DFT results

orthorhombic MoS3 (space group Pnma, orthorhombic) / rVV10 (remark: without LO-TO splitting) / highest zone-center phonon: 520 cm⁻¹
tetragonal VPd2Au (space group P4/mmm, tetragonal) / r2SCAN / lattice constant a: 2.762 Å / lattice constant c: 7.896 Å / density: 12.70 g/cm³ / mean distance to the nearest neighbour: 2.674 Å
tetragonal HfO2, (110) in-plane biaxial strain of +1.5% / r2SCAN / lowest optical phonon at the zone centre (negative if imaginary): 30.74 cm⁻¹
tetragonal HfZrZnIn (space group I4/mmm, tetragonal), at p = 15 GPa / PBEsol / density of states within about 0.2 eV of the Fermi level: 0.710 states/eV per atom
trigonal VMoSe3Te (space group P3m1, trigonal) / r2SCAN / density of states within about 0.2 eV of the Fermi level: 0.138 states/eV per atom / spin polarisation near the Fermi level: 30.17 % / largest spin moment on one atom: 1.133 μB
rhombohedral CoNi2Pd (space group R-3m, rhombohedral) / PBEsol / formation energy: 0.06 eV per atom
monoclinic CaCdAl8O14 (space group C2, monoclinic), under uniaxial strain of +1.5% in the [010] direction / r2SCAN (remark: without LO-TO splitting) / highest zone-center phonon: 921 cm⁻¹
monoclinic KNaMg2Ge4O10F2 (space group C2/m, monoclinic) / SOGGA11 (remark: doubtful: it includes the strain energy of another functional's geometry) / formation energy: -1.89 eV per atom
monoclinic Mg3Zn2STe4 (space group Cm, monoclinic) / PET-MAD-S 1.6 (machine-learned potential) (remark: without LO-TO splitting) / highest zone-center phonon: 323 cm⁻¹
monoclinic Ag2CS3 (space group P21/m, monoclinic) / optB88-vdW / volume: 21.0 Å³ per atom
orthorhombic ordered Sn0.25Si0.75 (space group Pmmn, orthorhombic), (010) in-plane biaxial strain of -1.5% / B1WC / calculated band gap: 0.82 eV
monoclinic AlGa3SiO8 (space group Cm, monoclinic) / r2SCAN / static dielectric constant: 9.8
orthorhombic ordered TiS1.5Te0.5 (space group Pmn21, orthorhombic) / r2SCAN+rVV10 / volume: 22.2 Å³ per atom
hexagonal KAgF2 (space group P63/mmc, hexagonal), +3% biaxial strain in (11-20), no Poisson relaxation / r2SCAN+D3(BJ) / mean electronic relative permittivity: 2.517 / long-wavelength refractive index (mean over directions): 1.587
rhombohedral Ti3Si4C7 (space group R3m, rhombohedral) / HSE06 / calculated smallest direct gap: 1.978 eV
cubic KAgRbIrH6 (space group F-43m, cubic) / B1WC / calculated smallest direct gap: 4.026 eV